Computed values

[r2SCAN] CaAgZnF6 [P42nm]: average Bader volume per Ag atom = 15.5 Å³, average Bader volume per Ca atom = 11.8 Å³, average Bader volume per Zn atom = 8.8 Å³, average Bader volume per F atom = 14.8 Å³
[r2SCAN] LiAc4AgO8 [Cmmm]: average Bader volume per Li atom = 4.0 Å³, average Bader volume per Ag atom = 16.6 Å³, average Bader volume per Ac atom = 21.4 Å³, average Bader volume per O atom = 15.1 Å³
[r2SCAN] La3Ni2Rh2Ge4 [Immm, #71]: average Bader volume per La atom = 21.4 Å³, average Bader volume per Ni atom = 14.5 Å³, average Bader volume per Rh atom = 23.3 Å³, average Bader volume per Ge atom = 19.9 Å³
[r²SCAN+rVV10] C12H9AgN4O3 [P-1, #2]: average Bader volume per Ag atom = 20.5 Å³, average Bader volume per C atom = 9.8 Å³, average Bader volume per O atom = 15.3 Å³, average Bader volume per N atom = 11.4 Å³, average Bader volume per H atom = 5.7 Å³
[r2SCAN] tetragonal silver indium sulfide: average Bader volume per Ag atom = 22.8 Å³, average Bader volume per In atom = 19.1 Å³, average Bader volume per S atom = 28.3 Å³
[r2SCAN] Ca2NiRhSn4 [Amm2]: average Bader volume per Ca atom = 14.2 Å³, average Bader volume per Ni atom = 17.6 Å³, average Bader volume per Rh atom = 23.0 Å³, average Bader volume per Sn atom = 26.6 Å³
[r²SCAN+rVV10] Rb2Ge2S5 [C2/c, #15]: average Bader volume per Rb atom = 28.4 Å³, average Bader volume per Ge atom = 12.8 Å³, average Bader volume per S atom = 34.7 Å³
[r2SCAN] SrPtGa4 [Cmcm, #63]: average Bader volume per Sr atom = 17.7 Å³, average Bader volume per Pt atom = 24.0 Å³, average Bader volume per Ga atom = 19.0 Å³
[r2SCAN] Fe5Ni4 [I4/mmm]: average Bader volume per Fe atom = 11.0 Å³, average Bader volume per Ni atom = 11.7 Å³
[r2SCAN] Sc5Co2In4 [Pbam, #55]: average Bader volume per Sc atom = 12.3 Å³, average Bader volume per Co atom = 20.7 Å³, average Bader volume per In atom = 28.5 Å³
[r2SCAN] Y2RuAu [P4/mmm, #123]: average Bader volume per Y atom = 14.9 Å³, average Bader volume per Ru atom = 27.2 Å³, average Bader volume per Au atom = 27.8 Å³
[r²SCAN+rVV10] aluminum telluride (Al2Te3) [Cc, #9]: average Bader volume per Al atom = 8.6 Å³, average Bader volume per Te atom = 47.4 Å³
[r2SCAN] Sc2CoRhGa4 [Amm2, #38]: average Bader volume per Sc atom = 11.3 Å³, average Bader volume per Co atom = 16.1 Å³, average Bader volume per Rh atom = 21.0 Å³, average Bader volume per Ga atom = 17.0 Å³
[r2SCAN] barium zinc orthosilicate (BaZnSiO4) [Cm, #8]: average Bader volume per Ba atom = 26.0 Å³, average Bader volume per Zn atom = 9.8 Å³, average Bader volume per Si atom = 2.8 Å³, average Bader volume per O atom = 17.2 Å³
[r2SCAN] Sc12HfAl3 [P4/mmm, #123]: average Bader volume per Sc atom = 16.6 Å³, average Bader volume per Hf atom = 44.4 Å³, average Bader volume per Al atom = 36.9 Å³
[r²SCAN+rVV10] Pd2RhTe6 [C2/m, #12]: average Bader volume per Pd atom = 18.6 Å³, average Bader volume per Rh atom = 18.0 Å³, average Bader volume per Te atom = 27.6 Å³
[r²SCAN+rVV10] C13H20BNO2 [P-1]: average Bader volume per C atom = 9.5 Å³, average Bader volume per H atom = 6.5 Å³, average Bader volume per B atom = 1.6 Å³, average Bader volume per O atom = 14.0 Å³, average Bader volume per N atom = 9.5 Å³
[r2SCAN] NaCl-type dysprosium phosphide: average Bader volume per Dy atom = 16.2 Å³, average Bader volume per P atom = 29.2 Å³
[r²SCAN+rVV10] CsBa2US5 [Immm, #71]: average Bader volume per Cs atom = 40.4 Å³, average Bader volume per Ba atom = 28.5 Å³, average Bader volume per U atom = 17.9 Å³, average Bader volume per S atom = 34.6 Å³
[r²SCAN+rVV10] Ba2CeThP4 [P2/m, #10]: average Bader volume per Ba atom = 27.9 Å³, average Bader volume per Ce atom = 20.5 Å³, average Bader volume per Th atom = 22.9 Å³, average Bader volume per P atom = 33.7 Å³
[r²SCAN+rVV10] Pb3O2(SO3) [Cmc21, #36]: average Bader volume per Pb atom = 24.4 Å³, average Bader volume per S atom = 11.4 Å³, average Bader volume per O atom = 14.0 Å³
[r2SCAN] Ti4ZnAl4 [I4/mmm, #139]: average Bader volume per Ti atom = 13.5 Å³, average Bader volume per Zn atom = 19.0 Å³, average Bader volume per Al atom = 17.4 Å³
[r²SCAN+rVV10] Y7SbSe5 [Cmcm]: average Bader volume per Y atom = 18.0 Å³, average Bader volume per Sb atom = 42.9 Å³, average Bader volume per Se atom = 31.4 Å³
[r2SCAN] MgTiPtGa [F-43m, #216]: average Bader volume per Mg atom = 5.2 Å³, average Bader volume per Ti atom = 10.6 Å³, average Bader volume per Pt atom = 28.0 Å³, average Bader volume per Ga atom = 19.8 Å³
[r2SCAN] PdCu4Ge [C2/m]: average Bader volume per Pd atom = 15.8 Å³, average Bader volume per Cu atom = 11.5 Å³, average Bader volume per Ge atom = 14.2 Å³
[r²SCAN+rVV10] NaCa2LaSe4 [P2/m, #10]: average Bader volume per Na atom = 9.5 Å³, average Bader volume per Ca atom = 13.9 Å³, average Bader volume per La atom = 21.9 Å³, average Bader volume per Se atom = 38.7 Å³
[r2SCAN] Ba3Zn3Al [C2/m, #12]: average Bader volume per Ba atom = 33.6 Å³, average Bader volume per Zn atom = 33.3 Å³, average Bader volume per Al atom = 24.6 Å³
[r2SCAN] Mn3Al [Fm-3m, #225]: average Bader volume per Mn atom = 14.9 Å³, average Bader volume per Al atom = 14.1 Å³
[r2SCAN] Sr3Cu4 [Cmcm]: average Bader volume per Sr atom = 22.0 Å³, average Bader volume per Cu atom = 25.8 Å³
[r2SCAN] YbPdIn2 [Cmcm]: average Bader volume per Yb atom = 17.7 Å³, average Bader volume per Pd atom = 23.2 Å³, average Bader volume per In atom = 24.1 Å³
[r2SCAN] Zr2CoB6 [Pbam, #55]: average Bader volume per Zr atom = 11.5 Å³, average Bader volume per Co atom = 9.8 Å³, average Bader volume per B atom = 8.5 Å³
[r2SCAN] ZrOsAs [P-62m, #189]: average Bader volume per Zr atom = 13.3 Å³, average Bader volume per Os atom = 19.2 Å³, average Bader volume per As atom = 17.1 Å³